Calculated properties

With PET-OMat-S (machine-learned potential), we obtain for trigonal In2Ga2As3Sb [No. 156] a bulk modulus of 47 GPa. Calculations on trigonal Zr2PtS2Se4 [No. 156] with r2SCAN+rVV10 yield a lowest optical phonon at the zone centre (negative if imaginary) of 23.80 cm⁻¹. With DFT (PBEsol), we obtain for Ta2Se5 [Cmmm] a density of states within about 0.2 eV of the Fermi level of 0.580 states/eV per atom. With DFT (PBEsol), we obtain for orthorhombic platinum digermanide [No. 58] a density of states within about 0.2 eV of the Fermi level of 0.367 states/eV per atom, a Drude plasma energy (mean over directions) of 4.334 eV and a resistivity times mean free path, ρλ (mean over directions) of 17.02 10⁻¹⁶ Ω m². Calculations on Fe2Ni2Tl [R-3m] with HSE06 hybrid DFT yield a volume of 14.0 Å³ per atom. Calculations on Z-phase TaCrN [No. 129] with HSE12s yield an elastic constant C33 of 566.4 GPa, an elastic constant C44 of 162.1 GPa, a Poisson's ratio (Hill average) of 0.235, a longitudinal speed of sound in a polycrystal of 7.086 km/s, a transverse speed of sound in a polycrystal of 4.169 km/s and an elastic Debye temperature of 622.0 K. With DFT (PBEsol), we obtain for rhombohedral Ni4Ag [No. 166] a density of states within about 0.2 eV of the Fermi level of 1.478 states/eV per atom, a spin polarisation near the Fermi level of -75.20 %, a shear modulus (Hill average) of 76.79 GPa, a Young's modulus (Hill average) of 203.5 GPa, an elastic constant C11 of 330.7 GPa and an elastic constant C12 of 147.9 GPa. With DFT (PBEsol), we obtain for monoclinic Ba2CdC3N6 [No. 12] a mean electronic relative permittivity of 3.724 and a long-wavelength refractive index (mean over directions) of 1.930. Calculations on stannite Ag2ZnGeS4 with r2SCAN meta-GGA yield a hole mass (harmonic mean over directions) of 0.399 m_e. With DFT (PBEsol), we obtain for Ga4Al3N3Sb4 [R3m] a lowest optical phonon at the zone centre (negative if imaginary) of 19.46 cm⁻¹. With BEEF-vdW, we obtain for V3FeO6 [R3] a net magnetic moment of 0.83 μB per atom. With PET-OMAD-S (machine-learned potential), we obtain for monoclinic In2PSb [No. 12] a shear modulus (Hill average) of 22.78 GPa, a Young's modulus (Hill average) of 60.76 GPa, a Poisson's ratio (Hill average) of 0.334, a longitudinal speed of sound in a polycrystal of 3.700 km/s, a transverse speed of sound in a polycrystal of 1.849 km/s and an elastic Debye temperature of 214.6 K.